formula  functional  work of interfacial separation [J/m^2]  shortest interatomic distance across the interface [Å]  interface dipole [eV]
Fm-3m NaCl(100) on P42/nmc ZrO2(001)  r2SCAN+rVV10  0.283  2.54  -0.477
cubic PbS(110)/cubic Cu$_{3}$VS$_{4}$(110) interface  r2SCAN+rVV10  0.835  2.17  -0.325